First-principles data

## scandium orthotantalate (Cmmm), (100) facet, 13.3 Å thick
PBE0 results
theoretical VBM–CBM gap: 3.05 eV

## tetragonal scheelite bismuth vanadium tetraoxide, (001) facet, 11.6 Å thick
MACE-MPA-0 (machine-learned potential) results
γ_surf: 0.27 J m-2

## In2PSb (P3m1)
GGA-PBE results
enthalpy of formation: -0.11 eV per atom

## SnSSe (C2/m), nanosheet, 2 monolayers
HSE06@PBE results
theoretical lowest direct band-gap energy E_dir: 1.719 eV

## L12 Pd3Pt (Pm-3m)
PET-OMAD-S (machine-learned potential) results
bulk modulus: 220 GPa

## CoNi4Si10 (Immm), neutral nickel vacancy (site 1 of 2), 30-atom cell, μ_i = μ_i(pure element)
SevenNet-l3i5 (machine-learned potential) results
defect formation enthalpy ΔH_f: 1.41 eV

## zinc telluride (F-43m), (110) facet, 6.4 Å thick
GGA-PBE results
theoretical lowest direct band-gap energy E_dir: 1.885 eV
experimental value: bulk ZnTe (F-43m): band gap = 2.26 eV (298 K)

## PdNiSi2 (Pmn21), zinc on the silicon site (site 2 of 2), on 1 of 16 sublattice sites
GGA-PBEsol results
remark: doubtful: it includes the strain energy of another functional's geometry
ΔE_sub: 0.30 eV

## rutile hafnium(IV) oxide, (001) facet, 14.6 Å thick
GGA-PBE results
IP: 5.58 eV

## ordered W0.2Mo0.8C (Amm2), neutral carbon vacancy (site 1 of 3), 30-atom cell, μ_i = μ_i(pure element)
r²SCAN results
remark: doubtful: it includes the strain energy of another functional's geometry
defect formation enthalpy ΔH_f: 2.42 eV

## ordered Sb2Se0.5Te2.5 (P-1), neutral antimony vacancy (next to 1 Se and 5 Te), 30 atoms per supercell
DFT-LDA results
theoretical largest E_g near the Fermi energy: 0.244 eV
theoretical HOMO-LUMO energy gap ΔE_HL: 0.000 eV

## Mg3ZnGe2Si2N8 (P1)
r²SCAN results
cell volume per atom: 11.1 Å³/atom

## alpha-molybdenum(IV) telluride, nanosheet, 2 monolayers
rev-vdW-DF2 results
remark: doubtful
electron effective mass m*: 0.59 m₀

## caesium silver antimony bromide double perovskite, tellurium on the bromine site, on 1 of 18 sublattice sites
GGA-PBEsol results
average distance from the dopant site to its 2 nearest neighbors: 2.746 Å

## Ge2BiSbSe5 (Cm)
r²SCAN results
remark: doubtful: the gap is so narrow that the bands may be inverted
hole conductivity effective mass (directional harmonic mean): 0.171 m₀

## TiRe (Cmmm), (010) surface, 9.1 Å film
PET-OMAD-S (machine-learned potential) results
γ_surf: 2.58 J m-2